{"compound": "a free-standing (101) film of 6 cation layers cut from polar orthorhombic (Pca21) HfO2", "system": "polar axis c, with 1 × (F⁻ added on the positive face and O replaced by F on the negative face) per 36 Å² cell", "method": "one-shot HSE06 on r2SCAN+rVV10 orbitals and geometries", "remark": "not checked against measurements; the k-mesh can miss a band edge", "electron affinity χ of the positively poled surface, referenced to the bulk conduction band minimum [eV]": 1.93, "electron affinity from the bulk CBM at the negative polar surface [eV]": 2.34}